Calculated properties

formula & case & theory & result \\
\hline
solid Ti(C10H19BN)Cl3 & molecular crystal, space group P21/c, 4 formula units per primitive cell & rev-vdW-DF2 & mean bond length ⟨d(Ti–Cl)⟩ 2.250 Å; mean bond length ⟨d(Ti–B)⟩ 2.524 Å; mean bond length ⟨d(Ti–C)⟩ 2.339 Å; mean bond length ⟨d(Ti–N)⟩ 2.338 Å; closest intermolecular Cl···H contact 2.59 Å; closest intermolecular Cl···C contact 3.43 Å \\
Ti(C₅H₅)Cl₃(s) & molecular crystal in the P21/m structure, primitive cell of 2 formula units & rev-vdW-DF2 & mean bond length ⟨d(Ti–Cl)⟩ 2.239 Å; mean bond length ⟨d(Ti–C)⟩ 2.353 Å; closest intermolecular Cl···H contact 2.68 Å; closest intermolecular Cl···C contact 3.47 Å; shortest intermolecular Cl···Cl distance 3.61 Å; closest intermolecular Ti···Cl contact 4.39 Å \\